First-principles data

When Y2Ir2Al (C2/c) is calculated with r²SCAN, the net magnetic moment μ is 0.00 μB per atom.

We ran r²SCAN on GdPd3P (P4/nmm) (remark: the magnetic order is undecided) and found that its maximum local magnetic moment is 7.04 μB, its magnetization is 0.95 T, its magnitude of the spin polarisation P at the Fermi energy is 14 % and its energy by which FM order is favored over the best competing order is 3 meV per magnetic atom.

We ran r²SCAN on Ge4 O14 Pb3 Ti1 Zn1 (C2, no. 5) and found that its volume per atom is 13.7 Å³ per atom.

When AlN: AlN with 1 Ge, 1 O and 1 H added, and 1 Al and 2 N removed, structure 111e3f is calculated with PBEsol, the E_rel (start = 0) is -0.90 eV.

We ran LDA (charged gate) on Cl|Ge1Si2Ge2|H at −1% strain with 10.5×10¹² electrons per cm² and found that its gate voltage is -0.370 V and its CET is 1.59 nm.

When CaMgF4 (I41/a) is calculated with r²SCAN, the volume per atom is 12.4 Å³ per atom.

When Hf3Nb3Sn2 (R32) is calculated with r²SCAN, the volume per atom is 20.1 Å³ per atom.

We ran PBE on the HO–Si(O)–NH–Si–H dimer and found that its strain plus steric repulsion energy is 0.49 eV per dimer.